DFT results

orthorhombic HfMnCoPt [Pmmm, orthorhombic] by PBEsol → magnetic moment per atom 0.94 μB per atom
trigonal Fe<sub>3</sub>Co<sub>4</sub>Sn<sub>2</sub> [P-3m1, trigonal] by HISS → magnetic moment per atom 1.78 μB per atom
Cr2Fe5Pd3 [P2/m], +1.12% shear strain between [001] and [010] by PBEsol (remark: doubtful) → magnetic moment per atom 0.87 μB per atom
tetragonal Mn<sub>5</sub>Fe<sub>2</sub>Co<sub>3</sub> [P4/mmm, tetragonal], (100)-plane biaxial strain: +2% by PBEsol → magnetic moment per atom 1.79 μB per atom